compound; space group; theory; calculated largest gap near EF [eV]; calculated gap between the highest occupied and lowest unoccupied levels [eV]
tetragonal SnPb7S8; P4/mmm; HSE; 0.327; 0.327
monoclinic ZnCdMgSe3; Cm; PBEsol+D3(BJ); 1.249; 1.249